When Mn-for-Al substitution at the Σ3 (112)[1-10] STGB of L1_2 Al3Sc (one solute atom per 1.64 nm²) is calculated with PBEsol (remark: not checked against measurements), the E_seg,min (from a substitutional site in bulk Al3Sc, negative if bound) is 0.07 eV.